compound	symmetry	case	theory	result	experiment
ordered Si$_{0.5}$Sn$_{0.5}$	P3m1, #156	-	SevenNet-0 (machine-learned potential)	volume per atom 27 Å3/atom	-
YOI	P4/nmm, #129	-	PBE+D3(BJ)	volume per atom 23 Å3/atom	-
(100) rutile-type SiO$_{2}$ surface	-	t$_{film}$ = 4.2 Å	HSEsol	IP 10.3 eV	SiO2 (amorphous): ionisation energy 9.4 eV
(001) ordered In$_{0.5}$Ga$_{0.5}$Bi surface	P$\bar{4}$m2, #115	t$_{film}$ = 19.1 Å	MACE-MPA-0 (machine-learned potential)	specific surface energy 0.1 J/m^2	-
Sb$_{2}$Te$_{3}$	R$\bar{3}$m, #166	two-dimensional crystal, 1L	PBE+D3(BJ)	EA 4.1 eV	-
CdTe	-	(10-10) film, about 12 Å thick	DFT (PBEsol)	EA 4.2 eV	-
Pd$_{2}$BiSb	P$\bar{6}$m2, #187	neutral Sb vacancy (VSb), 32-site supercell	DFT (PBE)	density of states within about 0.4 eV of the Fermi energy 0.512 states/eV per atom	-
ordered In$_{0.75}$Ga$_{0.25}$Se	P2$_{1}$/m, #11	two-dimensional crystal, 1L	PET-OMat-S+D3(BJ) (machine-learned potential)	energy of cleavage 0.3 J/m^2	-